Calculated properties

MACE-MPA-0 (machine-learned potential) gives InAlPSb (space group Pmm2) (on the lattice of InGaPSb) a bulk modulus B of 56 GPa.

BLYP predicts that W<sub>4</sub>VN<sub>5</sub> (space group I4/m, No. 87) (under 1.5 GPa) (remark: doubtful) has a density of states N(E) averaged over approximately E<sub>F</sub> ± 0.2 eV of 0.526 states/eV per atom and a largest on-site spin moment of 1.858 Bohr magnetons.